First-principles data

Within DFT-r2SCAN, hexagonal close-packed Zn (-2% uniaxial strain along [0001]) is found to have a lowest zone-centre optic mode frequency (negative when imaginary) of 82.48 cm^-1.
Within DFT-PBE, a 2D sheet of GaS (+1.5% uniaxial strain in its plane, at right angles to a shortest lattice vector) is found to have a lowest zone-centre optic mode frequency (negative when imaginary) of 67.37 cm^-1.
Within r2SCAN+rVV10, 1T-VS2 (on the lattice of TiS2) is found to have a lowest zone-centre optic mode frequency (negative when imaginary) of -95.69 cm^-1.
BAl3As3Sb (Ima2, orthorhombic) was studied in PBE+D3(BJ), where its lowest zone-centre optic mode frequency (negative when imaginary) equals 57.86 cm^-1.
2H-GaAs (+2.4% biaxial strain in the (0001) plane) was studied in DFT-PBE, where its lowest zone-centre optic mode frequency (negative when imaginary) equals 55.15 cm^-1.
Within DFT-PBEsol, NaSr2SiI (P4mm, tetragonal) (+2% uniaxial strain along [001], other dimensions held) is found to have a lowest zone-centre optic mode frequency (negative when imaginary) of 43.45 cm^-1.
Mg5S2Se2Te (I-4m2, tetragonal) was studied in optB88-vdW, where its lowest zone-centre optic mode frequency (negative when imaginary) equals 48.66 cm^-1.
PdAu (R-3m, rhombohedral) (+2.4% biaxial strain in the (0001) plane) was studied in EAM (force field), where its lowest zone-centre optic mode frequency (negative when imaginary) equals 74.37 cm^-1.
Within MACE-MPA-0 (machine-learned potential), BaSrNbPbO6 (Pmmm, orthorhombic) is found to have a lowest zone-centre optic mode frequency (negative when imaginary) of -220.6 cm^-1.
low cristobalite (SiO2) (at 1.5 GPa) was studied in PBE+D3(BJ)-ATM, where its lowest zone-centre optic mode frequency (negative when imaginary) equals 72.45 cm^-1.
Within rigid-ion Morse (force field), SnSiO4 (I41md) is found to have a lowest zone-centre optic mode frequency (negative when imaginary) of -212.9 cm^-1.
Experimentally, unstrained BaO2 (I4/mmm) has a refractive index of 1.85 (at 589 nm, greatest principal value). Within DFT-PBEsol, tetragonal BaO2 (I4/mmm, tetragonal) (-0.8% biaxial strain in the (100) plane) is found to have a lowest zone-centre optic mode frequency (negative when imaginary) of 163.3 cm^-1, an orientationally averaged electronic relative permittivity εr,∞ of 3.691 and a long-wavelength index of refraction (isotropic average) of 1.921.
Within DFT-PBEsol, NbRu (P4/mmm) (at 3 GPa) is found to have a lowest zone-centre optic mode frequency (negative when imaginary) of 142.5 cm^-1.
Within PET-OMAD-S (machine-learned potential), cubic SrTiO3 (+0.8% uniaxial strain along [111]) is found to have a lowest zone-centre optic mode frequency (negative when imaginary) of -88.51 cm^-1.
Within PET-OMat-S (machine-learned potential), HfSiSe (P4/nmm, tetragonal) (-1% biaxial strain in the (001) plane) (remark: doubtful: it relaxed to a cell whose proportions differ from the given one's by over 8%) is found to have a lowest zone-centre optic mode frequency (negative when imaginary) of 79.81 cm^-1.
CsCdF2I (Pmmm, orthorhombic) was studied in DFT-PBE, where its lowest zone-centre optic mode frequency (negative when imaginary) equals 17.91 cm^-1.